Simulation summary

C18H12O14Y2 [P-1] / r2SCAN+rVV10 / average volume of yttrium atoms by Bader partitioning: 12.0 Å3 / average volume of hydrogen atoms by Bader partitioning: 4.6 Å3 / average volume of carbon atoms by Bader partitioning: 9.2 Å3 / average volume of oxygen atoms by Bader partitioning: 15.9 Å3
CaWO4 [Cmc21] / r²SCAN / average volume of calcium atoms by Bader partitioning: 12.3 Å3 / average volume of tungsten atoms by Bader partitioning: 8.7 Å3 / average volume of oxygen atoms by Bader partitioning: 14.0 Å3